| compound | system | method | mean nearest-neighbor separation [Å] | thickness t measured between outermost atomic centres [Å] | first-neighbor distance from a substitutional site to the film's host atoms [Å] |
|---|---|---|---|---|---|
| CaRuSn | (100) slab, thickness: approx. 9 Å, indexing: ordered cell, substitution: Sr for outermost Ca | PBEsol | 2.729 | 7.274 | 3.115 |